DFT results

According to r2SCAN, Al(OH)F2 (I41/amd) has a volume of 11.8 A^3/atom.